Calculated properties

SevenNet-l3i5 (machine-learned potential) predicts that zirconium dialuminide (space group #191) has a volume of 17.9 Å³ per atom.
DFT-PBEsol gives BeZn3Te4 (space group #215) (-1.5% biaxial strain in the (001) plane) a volume of 26.0 Å³ per atom.